When the etch step (*Si)SiF3 + H2O2(g) → *Si(OH) + SiF3(OH)(g) (H2O2 breaking the last Si-Si back bond; once the site has reacted with 2 HF) on Si(100)-(2×1), with one H on each dimer atom (1.18 nm² cell) is calculated with HSE06-D3(BJ)//r²SCAN+rVV10 (remark: not checked against measurements), the binding energy of the reactant on the surface before reaction (negative if bound) is -0.30 eV and the energy of reaction between the separated reactants and the separated products is -4.97 eV.